DFT results

According to DFT (PBEsol), PdPtSi (palladium platinum silicide) (P4/mmm) (superlattice with 2/2 periodicity) has a ΔEf of -0.71 eV atom⁻¹.

According to HISS, ordered KBr0.5Cl0.5 (P4/mmm) (superlattice with 1/1 periodicity) has a calculated energy gap of 6.51 eV.